{"compound": "amorphous SiO2 surface with an OH density of 4.1 nm⁻²", "system": "etch step (*O)SiF3 + HF(g) → *OH + SiF4(g) (HF breaking the last Si-O back bond; once the site has reacted with 2 HF), Si site, starting bonds (Å): F 1.56, F 1.57, F 1.57, O 1.60, cell 1.45 nm²", "method": "transition-state theory on ωB97M-V//r²SCAN+rVV10", "remark": "r2SCAN+rVV10 missed its lab check on barriers; a lower path may exist; one patch of a glass that a learned potential made; one site of one small amorphous model; the surface is metastable, as it has a lower form", "log10 of the rate of passing over the activation barrier in s⁻¹ per available site, gas reactant at 1 Torr, 25 °C": -11.4, "log10 of the rate of passing over the activation barrier in s⁻¹ per available site, gas reactant at 1 Torr, 250 °C": -5.5, "log10 of the rate of passing over the activation barrier in s⁻¹ per available site, gas reactant at 1 Torr, 600 °C": -2.3, "log10 of the rate constant (s⁻¹) from the adsorbed state at 25 °C": -8.0, "log10 of the rate constant (s⁻¹) from the adsorbed state at 250 °C": 0.7, "log10 of the rate constant (s⁻¹) from the adsorbed state at 600 °C": 5.3}
{"compound": "otherwise H-covered 4H-SiC(0001) with bilayer steps", "system": "reaction GeH4(g) → GeH3* + H* (dissociative adsorption; GeH3 goes to the C atom and H to the Si atom) at an atom of a step's edge and the lower terrace's nearest (bare C and bare Si), 2.62 nm² cell", "method": "transition-state theory on r²SCAN+rVV10", "remark": "this method missed its lab check on barriers; a barrierless path may exist; a lower path may exist", "log10 of the gas-surface reaction rate in s⁻¹ per free site at a reactant gas pressure of 1 Torr and 1100 °C": 3.8, "log10 of the gas-surface reaction rate in s⁻¹ per free site at a reactant gas pressure of 1 Torr and 1350 °C": 3.9, "log10 of the gas-surface reaction rate in s⁻¹ per free site at a reactant gas pressure of 1 Torr and 1600 °C": 4.0}
{"compound": "otherwise H-covered Si0.5Ge0.5(001)-2×1, strained to the lattice of Si (−2.0%)", "system": "reaction Ge2H6(g) → GeH3* + GeH3* (dissociative adsorption; GeH3 goes to the Si atom and GeH3 to the Ge atom) at the two atoms of one dimer (bare Si and bare Ge), 2.36 nm² cell", "method": "transition-state theory on HSE06-D3(BJ)//r²SCAN+rVV10 with a ωB97M-V cluster correction", "remark": "r2SCAN+rVV10 missed its lab check on barriers; a lower path may exist; one random arrangement of the alloy", "log10 of the gas-surface reaction rate in s⁻¹ per free site at a reactant gas pressure of 1 Torr and 400 °C": -1.0, "log10 of the gas-surface reaction rate in s⁻¹ per free site at a reactant gas pressure of 1 Torr and 600 °C": -0.3, "log10 of the gas-surface reaction rate in s⁻¹ per free site at a reactant gas pressure of 1 Torr and 800 °C": 0.2, "log10 of the gas-surface reaction rate in s⁻¹ per free site at a reactant gas pressure of 1 Torr and 1000 °C": 0.5, "log10 of the rate constant in s⁻¹ from the adsorbed state at 400 °C": 5.0, "log10 of the rate constant in s⁻¹ from the adsorbed state at 600 °C": 6.8}
{"compound": "otherwise Cl-covered Si(001) with a (2×1) reconstruction", "system": "reaction Si2H6(g) → SiH3* + SiH3* (dissociative adsorption) at the two atoms of one dimer (bare Si and bare Si), surface cell area 2.36 nm²", "method": "transition-state theory on rev-vdW-DF2//r²SCAN+rVV10", "remark": "r2SCAN+rVV10 missed its lab check on barriers", "log10 of the gas-surface reaction rate in s⁻¹ per free site at a reactant gas pressure of 1 Torr and 400 °C": 2.4, "log10 of the gas-surface reaction rate in s⁻¹ per free site at a reactant gas pressure of 1 Torr and 600 °C": 2.2, "log10 of the gas-surface reaction rate in s⁻¹ per free site at a reactant gas pressure of 1 Torr and 800 °C": 2.2, "log10 of the gas-surface reaction rate in s⁻¹ per free site at a reactant gas pressure of 1 Torr and 1000 °C": 2.2, "log10 of the rate constant in s⁻¹ from the adsorbed state at 400 °C": 8.5, "log10 of the rate constant in s⁻¹ from the adsorbed state at 600 °C": 9.3}
{"compound": "clean Ge(001)-2x1 with its in-plane lattice constant changed by +1.5%", "system": "reaction SiH3CH3(g) → SiH2CH3* + H* (dissociative adsorption) at the two atoms of one dimer (bare Ge and bare Ge), surface cell area 2.64 nm²", "method": "transition-state theory on r²SCAN+rVV10", "remark": "this method missed its lab check on barriers", "log10 of the gas-surface reaction rate in s⁻¹ per free site at a reactant gas pressure of 1 Torr and 300 °C": 1.0, "log10 of the gas-surface reaction rate in s⁻¹ per free site at a reactant gas pressure of 1 Torr and 400 °C": 1.1, "log10 of the gas-surface reaction rate in s⁻¹ per free site at a reactant gas pressure of 1 Torr and 500 °C": 1.3, "log10 of the rate constant in s⁻¹ from the adsorbed state at 300 °C": 7.5, "log10 of the rate constant in s⁻¹ from the adsorbed state at 400 °C": 8.2, "log10 of the rate constant in s⁻¹ from the adsorbed state at 500 °C": 8.7}
{"compound": "clean (110) face of AlAs", "system": "reaction AsH3(g) → AsH2* + H* (dissociative adsorption; AsH2 goes to the Al atom and H to the As atom) at two bonded surface atoms (bare Al and bare As), surface cell area 1.36 nm²", "method": "transition-state theory on RPBE//r²SCAN+rVV10", "remark": "r2SCAN+rVV10 missed its lab check on barriers; a higher saddle may lie on the way", "log10 of the gas-surface reaction rate in s⁻¹ per free site at a reactant gas pressure of 1 Torr and 400 °C": -3.3, "log10 of the gas-surface reaction rate in s⁻¹ per free site at a reactant gas pressure of 1 Torr and 550 °C": -2.1, "log10 of the gas-surface reaction rate in s⁻¹ per free site at a reactant gas pressure of 1 Torr and 700 °C": -1.3}
{"compound": "β-Si3N4(0001) with 6.0 NH2 and 6.0 NH per nm²", "system": "reaction N-MoCl4* + NH3 → N-MoCl3(NH2)* + HCl (co-reactant's ligand exchange; following N-H* + MoCl5 → N-MoCl4* + HCl; the grafted Mo is bonded to one N of the surface; one surface proton has also moved), 1.50 nm² cell", "method": "transition-state theory on RPBE//r²SCAN+rVV10", "remark": "r2SCAN+rVV10 missed its lab check on barriers; the products lie above the transition state", "log10 of the gas-surface reaction rate in s⁻¹ per free site at a reactant gas pressure of 1 Torr and 100 °C": -6.3, "log10 of the gas-surface reaction rate in s⁻¹ per free site at a reactant gas pressure of 1 Torr and 200 °C": -4.3, "log10 of the gas-surface reaction rate in s⁻¹ per free site at a reactant gas pressure of 1 Torr and 300 °C": -2.9, "log10 of the gas-surface reaction rate in s⁻¹ per free site at a reactant gas pressure of 1 Torr and 400 °C": -1.9, "log10 of the rate constant in s⁻¹ from the adsorbed state at 100 °C": 0.5, "log10 of the rate constant in s⁻¹ from the adsorbed state at 200 °C": 3.2}
{"compound": "clean α-MoO3(010)", "system": "ligand transfer O* + SO2Cl2 → O-SO2Cl* + Cl*, which hands Cl to a top Mo atom (originally bonded to 6 O), surface unit cell of 1.29 nm²", "method": "transition-state theory on rev-vdW-DF2//r²SCAN+rVV10", "remark": "not checked against measurements; a lower path may exist; the slab may be too thin", "log10 of the rate of passing over the activation barrier in s⁻¹ per available site, gas reactant at 1 Torr, 150 °C": -24.1, "log10 of the rate of passing over the activation barrier in s⁻¹ per available site, gas reactant at 1 Torr, 250 °C": -19.4, "log10 of the rate of passing over the activation barrier in s⁻¹ per available site, gas reactant at 1 Torr, 350 °C": -16.1, "log10 of the rate constant (s⁻¹) from the adsorbed state at 150 °C": -15.0, "log10 of the rate constant (s⁻¹) from the adsorbed state at 250 °C": -9.9, "log10 of the rate constant (s⁻¹) from the adsorbed state at 350 °C": -6.3}